Simulation summary

According to ωB97M-V//r2SCAN+rVV10, the reaction O-[C3H9Si]* + Hf(MeCp)2Me2 → O-Hf(MeCp)2Me* + [C3H9Si]Me (Hf(MeCp)2Me2 = dimethylbis(methylcyclopentadienyl)hafnium) at a full inhibitor layer of (dimethylamino)trimethylsilane (bound by SiMe3(NMe2) + H* → SiC3H9* + C2H7N; 2.8 per nm²), less one molecule per cell, on OH-terminated amorphous SiO2 (4.1 OH nm⁻²) (in-plane cell area 1.45 nm²) (remark: not checked against measurements; a higher saddle may lie on the way; from a constrained structure, not a true saddle; one patch of a glass that a learned potential made; the slab has a lower form) has an E_TS relative to the separated reactants of 2.38 eV and a ΔE‡ (from the adsorbed state) of 3.33 eV.